First-principles data

Ni3Sn4 (space group C2/m), Ni3Sn4-type structure, axes b < c < a, β = 105°, in shear on (010) along [001], other stresses relaxed; DFT-r2SCAN; true shear stress at a shear strain of 1.4%: 0.84 GPa; true shear stress at a shear strain of 3.5%: 2.07 GPa; true shear stress at a shear strain of 7%: 4.00 GPa; true shear stress at a shear strain of 10.5%: 5.73 GPa; true shear stress at a shear strain of 14%: 7.09 GPa; true shear stress at a shear strain of 17.5%: 7.91 GPa
InP, potassium-for-indium substitution (K_In), q = -2, K relaxed off-site, no electron–phonon scattering, defect density 1e20 cm⁻³, T = 300 K, relaxation time approximation; HSE06 (partly with r2SCAN force constants) + T-matrix and Boltzmann transport (remark: the same calculation in r2SCAN missed its lab check on dopants that give free carriers; the defect's scattering is probably a little low); upper cutoff frequency for 50% of the cumulative phonon thermal conductivity: 0.78 THz; phonon mean free path at 50% cumulative thermal conductivity: 560 nm
AlCl3 adsorbate on the aluminum-terminated (100) face of RuAl already covered by 14.9 additional aluminum atoms per square nanometer, 1.07 nm² surface supercell; r2SCAN+rVV10//rev-vdW-DF2 (remark: the same calculation in rev-vdW-DF2 missed its lab check on clean surfaces; the layer is metastable); binding energy to the surface (negative if bound): -1.73 eV; adsorption energy difference from the bare surface (positive if weaker): 0.93 eV
m-HfO2, defect pair of a tungsten-for-hafnium substitution and an yttrium-for-hafnium substitution (W_Hf–Y_Hf), charge 0, spin 1/2, about C1 symmetry, nucleus: Hf with 7 O at 2.04 to 2.23 Å, 3.4 Å from the atom with the most spin; DFT-HSE06; site spin magnetisation (Voronoi-cell integration): 0.006 electrons; net s-electron spin within the atom's projector augmented-wave sphere: 0.001 electrons; net p-electron spin within the atom's projector augmented-wave sphere: 0.001 electrons; d-projected spin magnetization within the atom's PAW sphere: 0.004 electrons
LiNbO3-type LiTaO3, gallium-for-tantalum substitution (Ga_Ta); DFT-r2SCAN; Ga off-site displacement, q = +4: 0.89 Å; Ga off-site displacement, q = +3: 0.91 Å; nearest-neighbour distance dNN of Ga (neighbour: O), charge +2: 1.80 Å; Ga off-site displacement, q = +2: 0.65 Å
monoclinic ZrO2, gallium-for-zirconium substitution (Ga_Zr), total magnetic moment 2 μB for q = +1 and 1 μB for q = 0, metastable configuration at q = +1; DFT-HSE06 (remark: the same atoms are lower as another defect; from an extrapolated curve; such values missed their lab check); lattice relaxation energy in charge state +1, starting from the relaxed structure of charge state 0: 0.82 eV; dimensionless Huang–Rhys coupling constant S for the defect relaxing in charge state +1 from its charge 0 geometry: 21
amorphous In-Ga-Zn oxide (In:Ga:Zn = 3:2:1), O atom (bonded to 1 In and 2 Ga; 3.54 Å from the defect) at interstitial H (charge -1; as a hydroxyl; nearest metals Ga at 2.3 Å, Zn at 2.6 Å, In at 2.7 Å, Ga at 2.7 Å and Ga at 3.0 Å); DFT-r2SCAN (remark: such values missed their lab check; a learned potential made the glass; it may ionize in a larger cell; metals trap two of the electrons, and in HSE06 such forms are almost never as stable as charge +1); nuclear quadrupole coupling constant C_Q of ¹⁷O: 5.36 MHz; electric field gradient asymmetry parameter: 0.79
Si vacancy with added 4 H near the interface of HfO2/SiO2 on Si0.75Ge0.25(001) strained to Si, 3.1 Å below interface 1 on the Si0.75Ge0.25 side, top SiO2/Si0.75Ge0.25(001) interface; DFT-r2SCAN (remark: one site in one model; not checked against measurements); energy released on binding 4 free H atoms at constant charge 0: 12.46 eV; energy to remove 4 H atoms to the free-atom limit, Fermi level at the top of the Si0.75Ge0.25 valence band: 12.46 eV
H at the coincidence-site interface formed by Cu(111) and wurtzite-type AlN(000-1) with N termination, 1 solute per 0.72 nm², 13:9 surface unit cell match, twist angle 13.9°, AlN strain -2.2% and -2.2%; RPBE (remark: not checked against measurements; an idealized interface, with no sites tried inside the AlN; the cell's two interfaces act on each other across the thin layer); solute trapping energy at the most stable trap site relative to an interstitial site in bulk Cu, negative if trapped: -1.21 eV
CH3OH adsorbed on the Ru(0001) surface precovered with 9.8 × 10^14 O atoms/cm², 1.02 nm² surface supercell; rev-vdW-DF2; Bader charge on the adsorbate (net): 0.12 e; work function shift upon adsorption: -0.89 eV; ω_max of the adsorbate (harmonic): 3441 cm⁻¹
MIM capacitor with TiN(001) electrodes, amorphous HfO2 and amorphous SiO2 dielectrics and 1.7 added O per nm², Hf atom (bonded to 4 O at 1.95 to 2.06 Å and 1 Cl at 2.35 Å; bonded to the added Cl; 3.5 Å into the amorphous HfO2 from the electrode's outer plane) at Cl on O's site (2.4 Å into the amorphous HfO2 from the electrode's outer plane) in a stack; r2SCAN ΔSCF (remark: atoms' shifts narrowly missed their lab check; one small model of the interface; the stack has a lower, rebuilt form; includes a wider rearrangement of the stack; a final state screened by an electron from the metal, up to 1 eV under the poorly screened one; the oxide's binding energies are probably too high); Hf 4f XPS binding energy difference (solid vs. Fermi level minus gas-phase HfF4 vs. vacuum level): -8.48 eV
TiAlN2 (space group I41/amd), interstitial carbon diffusion, ground state C_N with the N atom pushed out, fast direction lying in (001), p(CH4) = p(H2) = 1 bar, infinite dilution, compound formation suppressed; PBEsol + harmonic transition-state theory on rescaled r2SCAN geometries and vibrations (remark: not checked against measurements); log10 permeability in atoms/(m·s) at 100 °C: -77.7; log10 permeability in atoms/(m·s) at 400 °C: -30.9; log10 permeability in atoms/(m·s) at 800 °C: -9.0
reaction Mo(cyclo[CCHCHCHCH])(Cp)* → Mo(Cp)* + cyclo[CCHCHCHCH]* on Mo(321); harmonic transition-state theory on rev-vdW-DF2 (remark: this method missed its lab check on barriers; an adsorbate's ring lies on the surface, and has nearly left its metal); log10 of the rate constant of the forward reaction in s⁻¹ at 200 °C: 8.9; log10 of the rate constant of the forward reaction in s⁻¹ at 300 °C: 9.6; log10 of the rate constant of the forward reaction in s⁻¹ at 400 °C: 10.1
polar orthorhombic (Pca21) Hf0.5Zr0.5O2 with Gd on 12.5% of the cation sites and compensating vacancies on 3.12% of the O sites, clamped to the polar phase's (001) plane at 0% biaxial strain, in its own lowest orientation, one quasi-random Hf14Zr14Gd4O62 cell; r2SCAN+rVV10; effective coordination number of oxygen: 3.3; average bond length of O: 2.146 Å
C_O in the Ru(0001)/a-HfO2/Ru(0001) stack, distance to the outermost electrode plane 9.2 Å, interface 1, in am-HfO2, coordination 3 Hf, sheet density 10.5×10¹³ cm⁻²; DFT-r2SCAN (remark: one site in one model; another charge is nearly as low); defect charge state in electronic equilibrium with the electrode: 2 e; number of electrons transferred from the defect to the electrode (Bader): 0.73; qB(C), the net Bader charge: 0.04 e; d_min of the C atom (bond to O): 1.290 Å
alpha-quartz SiO2 (space group P3221), defect pair of a magnesium-for-silicon substitution and a copper interstitial (Mg_Si–Cu_i), charge -1, atom: O with 1 Si at 1.58 Å, 1 Mg at 1.95 Å and 1 Cu at 1.98 Å, 2.0 Å from the defect; r2SCAN ΔSCF (remark: such values missed their lab check); O 1s BE shift vs. pristine crystal: -2.50 eV; O 1s BE shift due to initial-state effects, relative to the perfect lattice: -2.02 eV; final-state contribution to the O 1s core-level shift relative to the perfect crystal: -0.48 eV
gas-phase reaction [ZnMeI]2 → 2 ZnMeI; a collision-limit estimate on PBE0-D3(BJ) (remark: not checked against measurements); log₁₀ of the upper-bound high-pressure-limit rate coefficient in s⁻¹ at 200 °C: 9.9; log₁₀ of the upper-bound high-pressure-limit rate coefficient in s⁻¹ at 300 °C: 11.1; log₁₀ of the upper-bound high-pressure-limit rate coefficient in s⁻¹ at 400 °C: 12.0
amorphous In-Ga-Zn oxide (In:Ga:Zn = 1:2:1), Zn atom (bonded to 4 O at 1.89 to 2.23 Å), defect-free, quenched sample 6; r2SCAN with semicore states (remark: such values missed their lab check; a learned potential made the glass); nuclear quadrupole coupling constant C_Q of ⁶⁷Zn: 28.4 MHz
SiMe3(NMe2) adsorbed on Si(100)-(2×1), with one Br on each dimer atom, associative (non-dissociative) adsorption at 0.85 nm⁻²; RPBE-D3//r2SCAN+rVV10 (remark: not checked against measurements); ΔE_ads (negative means binding): -0.52 eV
Al2O3 layer on the 4H-SiC(0001) surface, O vacancy (charge +2; 5.3 Å into the amorphous Al2O3 from the interface at the C face (000-1) of 4H-SiC; nearest its centre are Al at 2.0 Å, O at 2.2 Å and O at 2.5 Å) in a stack; PBEsol on HSE06 geometries (remark: atoms' shifts narrowly missed their lab check; one small model of the interface; includes a wider rearrangement of the stack); initial-state Al 2p binding energy shift due to the defect, for a single atom 2.0 Å from the defect centre: 0.81 eV; initial-state O 1s binding energy shift due to the defect, for a single atom 2.2 Å from the defect centre: 0.82 eV; initial-state O 1s binding energy shift due to the defect, for a single atom 2.5 Å from the defect centre: 0.88 eV; initial-state O 1s core-electron binding energy shift (ΔCEBE) induced by the defect on one atom lying 2.6 Å from its centre, the lower in value of 2 classes at that radius: 0.55 eV; defect-induced O 1s core-level binding energy shift (initial-state approximation, single atom at 2.6 Å from the defect centre, higher-valued of 2 groups there): 0.71 eV; initial-state Al 2p binding energy shift due to the defect, for a single atom 2.6 Å from the defect centre: 0.45 eV
Zn2SnO4 (space group P4122), gadolinium-for-tin substitution (Gd_Sn); DFT-HSE06; nearest-neighbour distance dNN of Gd (neighbour: O), charge +1: 2.18 Å; Gd off-site displacement, q = +1: 0.28 Å; nearest-neighbour distance dNN of Gd (neighbour: O), charge -1: 2.19 Å; Gd off-site displacement, q = -1: 0.15 Å
bond scission of adsorbed CH3OH that gives CH3O* and H* on rhodium (100); optB88-vdW//rev-vdW-DF2 (remark: the same calculation in rev-vdW-DF2 missed its lab check); reaction barrier measured from the adsorbed reactant: 0.52 eV; transition-state energy relative to the gas-phase reactant: -0.19 eV
rutile TiO2 (space group P42/mnm), Al on Ti's site next to Mg on Ti's site, charge 0, spin 1/2, about C1 symmetry, nucleus: O with 3 Ti at 1.92 to 2.03 Å, 2.98 Å from the atom with the most spin; DFT-HSE06 (remark: a lower, rearranged state exists); net p-electron spin within the atom's projector augmented-wave sphere: 0.024 electrons
polar orthorhombic (Pca21) HfO2 with Gd on 6.25% of the cation sites and compensating vacancies on 1.56% of the O sites, clamped to the polar phase's (111) plane at +2% biaxial strain, in its own lowest orientation, one quasi-random Hf30Gd2O63 cell; DFT-r2SCAN (remark: not checked against measurements); smallest pseudocubic lattice constant: 5.095 Å; bpc (apc ≤ bpc ≤ cpc): 5.123 Å; largest pseudocubic lattice parameter: 5.312 Å
third intermediate in the aqueous cleavage of the Si-N bond of SiF3-NHSi(OH)3 (a cluster model of silicon nitride) by acid hydrolysis with H3O⁺, 3 further explicit waters, etchant at 1 mol/L, associative path; at this point: adduct; ωB97M-V/SMD//B3LYP-D4; bond order (Wiberg) of the Si–N linkage to the departing fragment: 0.44; IAO-derived charge of the silicon center: 2.03 e; intrinsic atomic orbital (IAO) charge of the departing nitrogen: -0.97 e; Wiberg bond index of the newly formed Si–O bond: 0.70
GeSe (amorphous), reaction Ge-Ge + CH3OH → Ge-OCH3 + H-Ge of one molecule with one Ge-Ge bond, one 2.52 Å Ge–Ge bond selected for low transition-state and low product energies, attacked Ge with 3 Se and 1 Ge neighbours, leaving Ge with 2 Se and 2 Ge neighbours at 96°, 102° and 140° to the bond; r2SCAN+rVV10 (remark: this method missed its lab check on reaction energies; a learned potential made the glass); ΔE_rxn (vs. free molecule + empty glass, negative = favourable): 0.59 eV
wurtzite AlN(0001) film sandwiched between two Pt(111) electrodes under short-circuit boundary conditions, 8 cation planes thick, fcc Pt strained to fit the film, abrupt single-domain model, with 1/3 N removed for each outermost cation at its top interface, polarized away from the top interface, planes counted from the interface that the polarization points away from; r2SCAN+rVV10 (remark: not checked against measurements; an electrode reconstructed); cation–anion polar displacement along the film normal in cation plane 2: 0.59 Å; cation–anion polar displacement along the film normal in cation plane 3: 0.60 Å; cation–anion polar displacement along the film normal in cation plane 4: 0.60 Å; cation–anion polar displacement along the film normal in cation plane 5: 0.60 Å; cation–anion polar displacement along the film normal in cation plane 6: 0.60 Å; cation–anion polar displacement along the film normal in cation plane 7: 0.60 Å
the reaction Si3H8* + F* → SiH3SiH2SiH2* + HF* on Si-terminated HfSi(210) (axes b < c < a); rev-vdW-DF2 (remark: the barrier may be too low, as DFT didn't follow the whole path); breaking Si-H bond distance at the TS: 2.23 Å; length of the forming H-F bond in the transition state: 1.18 Å; modulus of the imaginary harmonic frequency of the transition structure on a rigid slab: 1025 cm⁻¹; Bader charge on the adsorbate in the transition state (net): -1.36 e; zero-point energy correction to the forward activation energy: -0.11 eV
gaseous GeH2(NHMe2), name: (dimethylamine)dihydridogermanium; binary-encounter-Bethe (BEB) theory on G0W0 levels//ωB97X-D3(BJ) (remark: this method missed its lab check); peak electron-impact TICS: 13.9 Å²
NH3-assisted hydrolysis of the Si–N bond in the silicon nitride cluster model Si(NH2)F2-N(SiH3)2 in aqueous solution, 3 extra explicit H2O, [etchant] = 1 M, associative pathway; ωB97M-V/C-PCM//B3LYP-D4 (remark: this method missed its lab check; in ωB97M-V/SMD it lies below a neighboring minimum, so is no barrier from that side); G_rel of the 2nd TS (2 H transfers, T = 25 °C, zero at isolated reactants): 27.7 kJ mol⁻¹; Gibbs free energy of TS5 (H transfer) relative to the separated reactants at 25 °C: -19.1 kJ mol⁻¹
decomposition of SiCl2I* into SiClI* and Cl* over the Mo/Si-terminated (110) facet of MoSi2 in its tetragonal phase; harmonic transition-state theory on r2SCAN+rVV10//rev-vdW-DF2 (remark: the same calculation in rev-vdW-DF2 missed its lab check on barriers); log₁₀(k_−1/s⁻¹), reverse step, per site with θ = 1 for each reacting adsorbate, T = 300 °C: 9.9
amorphous InZnO_x (In/Zn = 5/1), In atom (bonded to 5 O; to 6 O without the defect; 3.34 Å from the defect) at interstitial H (charge -1; as a hydroxyl; nearest metals In at 2.7 Å, In at 2.7 Å, In at 2.9 Å, In at 3.3 Å and In at 3.3 Å); LAK on r2SCAN geometries (remark: such values missed their lab check, which had only other elements; a learned potential made the glass; metals trap two of the electrons, and in HSE06 such forms are almost never as stable as charge +1; includes a lasting rearrangement of the glass); ¹¹⁵In quadrupole coupling C_Q (eQV_zz/h): -247 MHz